We ran LDA on CaNiAl (Pbcm) (remark: doubtful: it includes the strain energy of another functional's geometry) and found that its E_form is -0.36 eV per atom. When Ti4SiCN (Cmc21) is calculated with PBEsol, the E_form is -1.18 eV per atom. When Nb8Ge (Fmmm) is calculated with PBEsol, the E_form is -0.08 eV per atom. We ran PET-MAD-S 1.6+D3(BJ) (machine-learned potential) on InAl4AsPSb3 (Cm) and found that its E_form is -0.33 eV per atom. When Cs2Sn2O3 (R-3m) is calculated with PBEsol, the E_form is -1.46 eV per atom. We ran SCAN on In5GaAs2Sb4 (Cm) (remark: doubtful: it includes the strain energy of another functional's geometry) and found that its E_form is -0.20 eV per atom. When Nb2WTiO8 (Cmmm) is calculated with HSE06 (remark: doubtful: it includes the strain energy of another functional's geometry), the E_form is -2.52 eV per atom. When Fe4Co3Pd (I4/mmm) is calculated with r²SCAN (remark: doubtful: it relaxed to a cell whose proportions differ from the given one's by over 8%), the E_form is -0.13 eV per atom. We ran BLYP on Cs2Rb2AgAuP2 (C2) and found that its E_form is -0.53 eV per atom. When Mn5BeTe6 (Cm) is calculated with HSE06 (remark: not the ground state), the E_form is -0.66 eV per atom. When TaAuAl (P4/nmm) is calculated with PET-OMat-S (machine-learned potential), the E_form is -0.26 eV per atom. When Pt3NiAl4 (P4/mmm) is calculated with MS-B86bl, the E_form is -0.94 eV per atom.